Calculated properties

Cl-passivated Si(111) (one Cl per top-layer Si) after substitution of F for Cl at 5.2 nm⁻², recoil ejection of F from the surface, kick along the outward normal to the F atom, which has 1 F-Si bond to the surface and lies 0.45 Å below the highest atom, 1.15 nm² cell at 0 K, one trajectory after a recoil of 6.719 eV / r2SCAN molecular dynamics / potential energy gain after 6.86 fs: 1.74 eV / potential energy gain after 15.32 fs: 3.50 eV / potential energy gain after 24.36 fs: 4.57 eV / potential energy gain after 38.51 fs: 5.41 eV / potential energy gain after 56.6 fs: 5.85 eV
adsorbate-free Pt(111), one impact of a neutral 4 eV Xe atom, incident at 45° from the normal, on a line that passes 0.44 Å from Pt at the top and 1.89 Å from Pt at the top, slab at 0 K, depths below the host's highest atom, negative above it / r2SCAN molecular dynamics (remark: one trajectory, not a mean) / potential energy gain after 1.3 fs: -0.07 eV / potential energy gain after 27.2 fs: -0.11 eV / potential energy gain after 53.6 fs: -0.12 eV / potential energy gain after 80.1 fs: -0.01 eV / potential energy gain after 107.5 fs: 0.57 eV / potential energy gain after 137.4 fs: 1.30 eV
chlorinated monoclinic HfO2(-111), with 2.3 terminal Cl and 6.9 bridging Cl per nm², one impact of a neutral 25 eV Ar atom, incident along the normal, aimed at a point 0.1 Å from the highest Hf atom, on a line that passes 0.10 Å from Hf at the top and 1.27 Å from O 1.5 Å below the top, slab at 0 K, depths below the host's highest atom, negative above it / r2SCAN molecular dynamics (remark: one trajectory, not a mean) / potential energy gain after 36.7 fs: 17.47 eV / potential energy gain after 48.8 fs: 5.66 eV / potential energy gain after 58.9 fs: 6.82 eV / potential energy gain after 68.7 fs: 6.90 eV / potential energy gain after 88.2 fs: 8.38 eV / potential energy gain after 98 fs: 9.90 eV
adsorbate-free W(100), one impact of a neutral 8 eV He atom, incident along the normal, on a line that passes 1.86 Å from W at the top and 1.99 Å from W at the top, slab at 0 K, depths below the host's highest atom, negative above it / r2SCAN molecular dynamics (remark: one trajectory, not a mean) / potential energy gain after 0.7 fs: 0.07 eV / potential energy gain after 4 fs: 0.22 eV / potential energy gain after 7.4 fs: 0.60 eV / potential energy gain after 10.9 fs: 1.38 eV / potential energy gain after 14.7 fs: 2.94 eV / potential energy gain after 19.3 fs: 5.20 eV